Computed values

Calculations on a ferroelectric o-phase (Pca21) ZrO2 (111) layer between two grounded Mo-terminated MoN (0001) contacts (film: 6 cation layers, single domain, electrodes: NiAs-type MoN strained to film, interfaces: abrupt, polarization reference: cubic fluorite) with TASK on r2SCAN+rVV10 geometries (remark: the same calculation in HSE06 missed its lab check; the film became distorted at an interface) yield an electron barrier (interface that the polarization points away from) of 1.56 eV, an electron barrier (interface that the polarization points toward) of 1.31 eV, a hole barrier (interface that the polarization points away from) of 3.54 eV and a hole barrier (interface that the polarization points toward) of 3.79 eV.
With GGA-PBEsol, we obtain for GaN in the wurtzite structure (at its own relaxed lattice constants) (remark: the same calculation in r2SCAN+rVV10 missed its lab check) an optical permittivity perpendicular to c of 5.84 and an optical permittivity along c of 6.03.
With r²SCAN, we obtain for Nb at the Σ5 (210)[001] symmetric tilt grain boundary in bcc Mo (substituting on the most open Mo site, one solute atom per 0.89 nm²) (remark: this method missed its lab check) a segregation energy from a substitutional site in bulk Mo (negative if bound) of -0.23 eV.
Calculations on a primary Ge recoil in ordered Si0.5Ge0.5 [F-43m] (4-fold coordinated by Si, 144 atoms in the cell, 0 K, knock-on direction ≈3° from [-1-1-1] and 3° from an outward bond vector, Si atom 2.4 Å ahead and 0.1 Å off that line) with r2SCAN molecular dynamics (remark: not checked against measurements; from the kinematics of one head-on collision with a free atom) yield a minimum H ion energy to give the threshold recoil (for any lasting damage) of 211 eV, a minimum He ion energy to give the threshold recoil (for any lasting damage) of 57.6 eV, a minimum B ion energy to give the threshold recoil (for any lasting damage) of 25.3 eV, a minimum F ion energy to give the threshold recoil (for any lasting damage) of 17.3 eV, a minimum Ar ion energy to give the threshold recoil (for any lasting damage) of 12.4 eV and a minimum As ion energy to give the threshold recoil (for any lasting damage) of 11.4 eV.
With transition-state theory on optB88-vdW//r2SCAN+rVV10, we obtain for the reaction [C6H5N]H* + HfCpCl3 → [C6H5N]Hf(C5H5)Cl2* + HCl (HfCpCl3 = trichloro(cyclopentadienyl)hafnium) at a full inhibitor layer of aniline (bound by aniline → C6H6N* + ½ H2; 1.9 per nm²) on clean Ru(0001) (lateral cell area 1.57 nm², under 10 Pa of gas) (remark: not checked against measurements; a higher saddle may lie on the way; from a constrained structure, not a true saddle; the true top may be higher; with estimated vibrations) a log10 of the rate constant of the reaction from the adsorbed state in s⁻¹ (250 °C) of -3.7.
Calculations on the reaction Al* + 3 F* + en(g) → Al vacancy + AlF3(en)(g) (en = ethylenediamine) at a top Al atom (originally bonded to 3 O and 3 F) on F-terminated α-Al2O3(0001) (15.3 F/nm²) (periodic surface cell, 1.37 nm² in area) with ωB97M-V//r2SCAN+rVV10 (remark: not checked against measurements) yield an overall reaction energy per atom removed of 2.57 eV.
Calculations on the reaction CH3CH(CH3)O* → CH3CHCH3* + O* on Al-terminated Al3Ti(110) with rev-vdW-DF2 (remark: this method missed its lab check; the barrier may be too low, as DFT didn't follow the whole path) yield an activation barrier from the adsorbed reactant of 0.72 eV.
With harmonic transition-state theory on r2SCAN+rVV10//rev-vdW-DF2, we obtain for H* + NbBr2* → HBr* + NbBr* on Si-terminated NbSi2(10-12) (remark: the same calculation in rev-vdW-DF2 missed its lab check on barriers; the surface itself rearranges) a log10 of the forward rate constant in s⁻¹ (200 °C, per site at unit coverages) of -5.4, a log10 of the forward rate constant in s⁻¹ (300 °C, per site at unit coverages) of -1.9 and a log10 of the forward rate constant in s⁻¹ (400 °C, per site at unit coverages) of 0.5.
With r²SCAN, we obtain for an O atom (bonded to 1 In and 2 Ga; 3.45 Å from the defect) at an O vacancy (charge 0; the missing O was bonded to 1 In and 2 Zn; nearest metals Zn at 1.6 Å, In at 1.8 Å, Zn at 2.1 Å, Zn at 3.8 Å and In at 4.0 Å) in amorphous InGaZnO4 of low density (5.24 g/cm³) (remark: such values missed their lab check; a learned potential made the glass) a quadrupole coupling C_Q of ¹⁷O of -5.27 MHz and a field-gradient asymmetry η of 0.39.
Calculations on the decomposition of adsorbed SiBr3CH3 to adsorbed SiBr2CH3 and adsorbed Br on silicon-terminated TiSi(210) (indexed with b < c < a) with r2SCAN+rVV10//rev-vdW-DF2 (remark: the same calculation in rev-vdW-DF2 missed its lab check) yield an activation barrier from the adsorbed reactant of 0.22 eV and an energy of the transition state relative to the gas-phase reactant of -0.56 eV.
Calculations on the reaction [C5H13O2Si]* + Ru(chd)(CO)3 → [C5H13O2Si]Ru(chd)(CO)2* + CO (Ru(chd)(CO)3 = tricarbonyl(1,3-cyclohexadiene)ruthenium) at a full inhibitor layer of trimethoxy(propyl)silane (bound by Si(nPr)(OMe)3 + H* → SiC5H13O2* + CH4O; 2.8 per nm²), less one molecule per cell, on amorphous SiO2 surface with an OH density of 4.1 nm⁻² (lateral cell area 1.45 nm², under 10 Pa of gas) with transition-state theory on rev-vdW-DF2//r2SCAN+rVV10 (remark: not checked against measurements; an unconfirmed saddle; one patch of a glass that a learned potential made; the slab has a lower form; with estimated vibrations) yield a log10 of the rate constant of the reaction from the adsorbed state in s⁻¹ (250 °C) of -5.5.
With rev-vdW-DF2, we obtain for SiFN(CH3)2* → SiN(CH3)2* + F* on the Si-terminated Mo3Si(110) surface (remark: not checked against measurements) a reaction energy (each species adsorbed separately) of 0.38 eV.
Calculations on C on Si's site next to interstitial Cr in diamond cubic Si [Fd-3m] (charge 0, spin 2, about Cs symmetry, nucleus: Si with 4 Si at 2.36 Å, 3.3 Å from the atom with the most spin) with DD-PBE0 on HSE06 geometries (remark: the isotropic part lacks core polarization) yield an isotropic ²⁹Si hyperfine coupling a of -8.33 MHz and an axial ²⁹Si hyperfine coupling b (A∥ = a + 2b) of 0.34 MHz.
Calculations on an F atom (in FN; bonded to N) of reacted NF3 (split into FN (on O) and 2 × F (on Hf)) on hydroxylated (-111) surface of monoclinic HfO2 with 2.3 terminal and 2.3 bridging OH groups per nm² (surface coverage 0.76 nm⁻²) with HSE06 ΔSCF on r2SCAN+rVV10 geometries (remark: its lab check passed, but had no case like this; other products may be lower; less sure, as electrons probably drifted into a level that the hole pulls down) yield a core-level F 1s binding energy (from the vacuum level of the adsorbate-free surface, calibrated to one measured line) of 690.87 eV.
Calculations on the aqueous cleavage of the Si-Sb bond of SiH2(OH)-SbH2 (a cluster model of antimony-doped silicon) by F⁻ (3 extra explicit H2O, [etchant] = 1 M, associative pathway) with ωB97M-V/C-PCM//B3LYP-D4 (remark: this method missed its lab check; the change with temperature is unreliable) yield a log10 of the Eyring rate per bond in s⁻¹ (80 °C, 1 mol/L of etchant) of 5.9.
With scalar-relativistic r2SCAN, we obtain for an isolated neutral Cd–Lu atom pair (putative electronic ground state) an energy of the next electron configuration found above the lowest (1 Å apart) of 0.61 eV, an energy of the next electron configuration found above the lowest (1.1 Å apart) of 0.32 eV, an energy of the next electron configuration found above the lowest (1.2 Å apart) of 0.03 eV, an energy of the next electron configuration found above the lowest (1.3 Å apart) of 0.24 eV, an energy of the next electron configuration found above the lowest (1.4 Å apart) of 0.48 eV and an energy of the next electron configuration found above the lowest (1.5 Å apart) of 0.61 eV.
Calculations on a C atom (in CH3Zn; bonded to 3 H and Zn) of reacted ZnMe2 (split into CH3Zn (on Ir) and CH3 (on Ir)) on p(2×2)-O/Ir(111) (0.25 ML, fcc hollow) (surface coverage 0.98 nm⁻²) with PBEsol ΔSCF on r2SCAN+rVV10 geometries (remark: not checked against measurements; other products may be lower) yield a core-level C 1s binding-energy shift (relative to C bonded to 3 H and Zn in gaseous ZnMe2, after adding the adsorbate-free surface's work function) of -1.17 eV.
With ωB97X-D3(BJ), we obtain for gaseous GeMe3(OAc) (name: (acetato)trimethylgermane) a Ge-C distance (center to ligand) of 1.941 Å, a shortest Ge-O distance (center to ligand) of 1.850 Å, a longest Ge-O distance (center to ligand) of 2.893 Å, a smallest C-Ge-C angle of 112 degrees, a largest C-Ge-C angle of 115 degrees and a smallest C-Ge-O angle of 82 degrees.
Calculations on rhenium on a rhodium site at a coherent twin boundary (CTB) on (111) in Rh [Fm-3m] with PBEsol on r2SCAN geometries (remark: not checked against measurements) yield a segregation energy (on the site nearest the fault plane, negative if bound) of -0.061 eV and a segregation energy (on the lowest site near the fault, negative if bound) of -0.069 eV.
With r²SCAN, we obtain for N substituting for O, with H added, near the a-HfO2/a-InGaZn4O7 interface (d_int = 2.7 Å (in a-InGaZn4O7, from interface #1)) (remark: one site in one model; includes a wider rearrangement of the stack; the passivant doesn't stay bonded at the defect; its depth differs with its charge; not checked against measurements) a binding energy (positive if bound) relative to a free H atom (charge +3 before and after) of 3.42 eV and a binding energy (positive if bound) relative to a free H atom (charge +2 before and after) of 2.76 eV.
With PW6B95-D3(BJ)//ωB97X-D3(BJ), we obtain for the gas-phase reaction Al(CH3)3 + Si(NH2)4 → Al(CH3)2(NH2) + Si(CH3)(NH2)3 (second reactant: a molecular model of an amino group; surface modeled: silicon nitride) (remark: not checked against measurements) a reaction enthalpy at 298 K of -29.7 kJ/mol.
With scalar-relativistic Hartree-Fock, we obtain for an isolated neutral W–Os atom pair (energies in the center-of-mass system, collision at zero impact parameter, lowest state found) (remark: not checked against measurements) a distance of closest approach (at 300 eV) of 0.986 Å, a distance of closest approach (at 1000 eV) of 0.762 Å and a distance of closest approach (at 3000 eV) of 0.580 Å.
Calculations on gaseous ZrH2Cl (name: chlorodihydridozirconium) with r2SCAN-D4//ωB97X-D3(BJ) (remark: not checked against measurements; a structure keeps a stray imaginary mode) yield a vertical ionization energy of 7.89 eV, an adiabatic ionization energy of 7.48 eV and a vertical electron affinity of 0.96 eV.
With DD-r2SCAN, we obtain for Os_C in C [Fd-3m] (total spin moment of 0 μB in the 0 charge state and 1 μB in the -1 charge state) a mass-weighted displacement ΔQ between the charge states (0/-1) of 1.91 amu^½ Å and a largest displacement of an atom between the charge states (0/-1) of 0.13 Å.
With HSE, we obtain for Pt_Si in beta-Si3N4 (total spin moment of 0 μB in the -2 charge state and 1 μB in the -3 charge state) (remark: the spin is unsure; such energies were too low in their lab check) a vertical emission energy if radiative (electron capture at charge -2) of 0.89 eV, a vertical photoionization energy (electron release from charge -3) of 3.22 eV, a vertical emission energy if radiative (hole capture at charge -3) of 2.55 eV and a vertical photoionization energy (hole release from charge -2) of 4.87 eV.
Calculations on the aqueous cleavage of the B-O bond of B(OH)2-OPO(OH)2 (a cluster model of borophosphosilicate glass) by F⁻ (3 further explicit waters, etchant at 1 mol/L, associative path) with r2SCAN-D4/SMD//B3LYP-D4 (remark: this method missed its lab check) yield a Gibbs energy of the reactant complex relative to the separated reactants (25 °C) of -41.2 kJ/mol, a Gibbs energy of the first transition state relative to the separated reactants (B-F forms and H transfer, 25 °C) of -10.3 kJ/mol, a Gibbs energy of the intermediate relative to the separated reactants (adduct, 25 °C) of -47.1 kJ/mol, a Gibbs energy of the second transition state relative to the separated reactants (B-O breaks, 25 °C) of -13.4 kJ/mol and a Gibbs energy of the product complex relative to the separated reactants (25 °C) of -49.6 kJ/mol.
Calculations on chlorine incorporated in place of oxygen in an amorphous oxide of In, Ga and Zn in the atomic ratio 1:3:6 (fourfold O site in the pristine host, with Ga at 1.83 Å and Zn at 1.94, 1.94 and 2.40 Å) with HSE06 (relaxed in HSE06) (remark: a learned potential made the glass; not checked against measurements; one site in one model) yield a reaction energy of filling the O vacancy (negative if favourable) (from ½Cl2, charge 0 when empty and +1 when filled, Fermi level at the conduction band minimum) of -1.04 eV and a reaction energy of filling the O vacancy (negative if favourable) (from ½Cl2, charge +2 when empty and +1 when filled, Fermi level at the conduction band minimum) of -1.63 eV.
With PBE0-D3(BJ)//ωB97X-D3(BJ), we obtain for the gas-phase ion-pair formation e⁻ + BMe2(PH3) → BMe2⁻ + PH3⁺ + e⁻ (remark: not checked against measurements) a thermochemical threshold energy at 0 K of 10.90 eV.
Calculations on interstitial O in amorphous In-Zn-O with an In/Zn atomic ratio of 5/1 (site geometry at q = 0: peroxide, O(1)–In 2.26, 2.33 Å, O(2)–Zn 2.06 Å, O(2)–In 2.29, 2.36 Å) with DD-PBE0 (remark: a learned potential made the glass; not checked against measurements, and a related check on crystals missed; a single hole may be bound too weakly; one site in one model) yield an effective correlation energy U of -0.70 eV.
With LAK on r2SCAN geometries, we obtain for a Zn atom (bonded to 4 O at 1.92 to 2.13 Å) (the lower in coupling of 2 such) in amorphous indium zinc oxide with an atomic In:Zn ratio of 1:5 (sample 2, generated by quenching, no defect introduced) (remark: such values missed their lab check; a learned potential made the glass) a quadrupole coupling C_Q of ⁶⁷Zn of -19.1 MHz.
Calculations on Mn migration by the interstitial mechanism in ZrN [Fm-3m] with optB86b-vdW on r2SCAN geometries (remark: not checked against measurements) yield a migration barrier (in all three dimensions) of 0.41 eV and a solution energy at the highest saddle (against bulk Mn) of 7.00 eV.
Calculations on an O atom (bonded to 1 In, 1 Ga and 1 Zn; 3.38 Å from the defect) at an O vacancy (charge 0; the missing O was bonded to 1 In and 3 Zn; nearest metals In at 1.2 Å, Zn at 2.0 Å, Zn at 2.4 Å, Zn at 2.8 Å and Zn at 3.3 Å) in amorphous InGaZnO_x (In/Ga/Zn molar ratio 3/1/1) with LAK on r2SCAN geometries (remark: such values missed their lab check; a learned potential made the glass) yield a quadrupole coupling C_Q of ¹⁷O of 4.11 MHz.